Computed values

Q: What does r2SCAN give for recoil-free γ-ray resonance absorption by tin-119 in Ce₅Sn₃ (I4/mcm)?
A: The mean IS (vs. CaSnO₃ or SnO₂) is 1.85 mm/s.

Task: estimate the r2SCAN result for recoil-free γ-ray resonance absorption by tin-119 in Ca₃Ni₂Sn₂ (Pbcm).
Answer: mean IS (vs. CaSnO₃ or SnO₂) 1.72 mm/s

Q: What does r2SCAN give for recoil-free γ-ray resonance absorption by tin-119 in BaCuSn₃ (I4mm)?
A: The mean IS (vs. CaSnO₃ or SnO₂) is 2.26 mm/s.

Q: What does r2SCAN give for recoil-free γ-ray resonance absorption by tin-119 in Ca₃Pd₄Sn₇ (C2/m)?
A: The mean IS (vs. CaSnO₃ or SnO₂) is 2.07 mm/s.

Task: estimate the r2SCAN result for recoil-free γ-ray resonance absorption by tin-119 in CaPdSn₆ (Amm2).
Answer: mean IS (vs. CaSnO₃ or SnO₂) 2.54 mm/s

Q: What does r2SCAN give for recoil-free γ-ray resonance absorption by tin-119 in V₁₂NiSn₃ (Pmmm)?
A: The mean IS (vs. CaSnO₃ or SnO₂) is 1.47 mm/s.

Q: What does r2SCAN give for recoil-free γ-ray resonance absorption by tin-119 in Mg₆Zn₂Sn (Immm)?
A: The mean IS (vs. CaSnO₃ or SnO₂) is 2.14 mm/s.

Q: What does r2SCAN give for recoil-free γ-ray resonance absorption by tin-119 in MnSn₃ (P-1)?
A: The mean IS (vs. CaSnO₃ or SnO₂) is 2.50 mm/s.

Task: estimate the r2SCAN result for the 119Sn Mössbauer spectrum of Ni4Au2Sn7 (C2/m).
Answer: mean IS (vs. CaSnO₃ or SnO₂) 1.89 mm/s

Task: estimate the r2SCAN result for recoil-free γ-ray resonance absorption by tin-119 in Y₃Co₆Sn₅ (Immm).
Answer: mean IS (vs. CaSnO₃ or SnO₂) 1.70 mm/s

Task: estimate the r²SCAN+rVV10 result for recoil-free γ-ray resonance absorption by tin-119 in Sn₃Bi₈ (P-1).
Answer: mean IS (vs. CaSnO₃ or SnO₂) 2.71 mm/s

Task: estimate the r2SCAN result for recoil-free γ-ray resonance absorption by tin-119 in La₄AlSn₈ (Pmm2).
Answer: mean IS (vs. CaSnO₃ or SnO₂) 2.21 mm/s

Task: estimate the r²SCAN+rVV10 result for the 119Sn Mössbauer spectrum of InSnSe (I4/mmm).
Answer: mean IS (vs. CaSnO₃ or SnO₂) 2.43 mm/s

Task: estimate the r2SCAN result for the 119Sn Mössbauer spectrum of SrZn4Sn3 (P4/mmm).
Answer: mean IS (vs. CaSnO₃ or SnO₂) 1.89 mm/s

Task: estimate the r2SCAN result for recoil-free γ-ray resonance absorption by tin-119 in Sr₂MnRh₄Sn₃ (P-4m2).
Answer: mean IS (vs. CaSnO₃ or SnO₂) 1.71 mm/s

Q: What does r2SCAN give for recoil-free γ-ray resonance absorption by tin-119 in Y₃Rh₂Sn₄ (C2/m)?
A: The mean IS (vs. CaSnO₃ or SnO₂) is 1.82 mm/s.

Q: What does r2SCAN give for recoil-free γ-ray resonance absorption by tin-119 in BaZnSn₂ (Cmcm)?
A: The mean IS (vs. CaSnO₃ or SnO₂) is 2.13 mm/s.

Task: estimate the r2SCAN result for recoil-free γ-ray resonance absorption by tin-119 in La₂Zn₃Sn₃ (Pmmm).
Answer: mean IS (vs. CaSnO₃ or SnO₂) 2.28 mm/s

Q: What does r²SCAN+rVV10 give for recoil-free γ-ray resonance absorption by tin-119 in Sn₄SiS₆ (Cc)?
A: The mean IS (vs. CaSnO₃ or SnO₂) is 3.49 mm/s.

Task: estimate the r2SCAN result for recoil-free γ-ray resonance absorption by tin-119 in Sr₄TlSn₃ (Pmm2).
Answer: mean IS (vs. CaSnO₃ or SnO₂) 1.98 mm/s

Task: estimate the r2SCAN result for recoil-free γ-ray resonance absorption by tin-119 in Ba₅Al₂Sn₅ (C2/m).
Answer: mean IS (vs. CaSnO₃ or SnO₂) 2.13 mm/s

Task: estimate the r2SCAN result for recoil-free γ-ray resonance absorption by tin-119 in La₃Cu₂Sn₄ (C2/m).
Answer: mean IS (vs. CaSnO₃ or SnO₂) 1.80 mm/s

Q: What does r2SCAN give for recoil-free γ-ray resonance absorption by tin-119 in CaPd₃Sn₂ (C2/m)?
A: The mean IS (vs. CaSnO₃ or SnO₂) is 1.78 mm/s.

Q: What does r2SCAN give for recoil-free γ-ray resonance absorption by tin-119 in Ce₃Ni₂Sn₇ (Cmmm)?
A: The mean IS (vs. CaSnO₃ or SnO₂) is 2.03 mm/s.